DFT results

Calculations on gas-phase CoCl2(NH2) fragmentation yielding CoCl2 and NH2 with B2GP-PLYP-D3(BJ)//ωB97X-D3(BJ) (remark: not checked against measurements; an electronic state is unsure) yield a dissociation energy at 0 K of 1.01 eV. With r2SCAN-D4//ωB97X-D3(BJ), we obtain for gaseous TiMe2 (name: dimethyltitanium) (remark: not checked against measurements) an IP_vert of 6.86 eV, a first adiabatic ionization energy of 6.70 eV, an EA_v of 0.41 eV, an EA (adiabatic) of 0.45 eV and a VDE (anion) of 0.46 eV. With PBE0-D3(BJ) on r2SCAN+rVV10 geometries, we obtain for the reaction Si-C + H2 → Si-H + H-C of one molecule with one Si-C bond in silicon oxycarbide (amorphous, 9 at% C, 0 at% H, model formula Si42C10O64) (bond with min. ETS among those tested) (remark: barely checked against measurements; the glass is a bond-switching model; probably about 0.2 eV too low, to judge by coupled cluster on molecules) a barrier height from the molecule's lowest-energy configuration adjacent to the bond of 1.57 eV. With transition-state theory on r2SCAN-D4//PBE0-D3(BJ), we obtain for the gas-phase reaction GeH3(OtBu) → GeH2 + tBuOH (remark: not checked against measurements) a log10(k∞/s⁻¹) at 200 °C of -10.4, a log10(k∞/s⁻¹) at 300 °C of -6.2 and a log10(k∞/s⁻¹) at 400 °C of -3.3.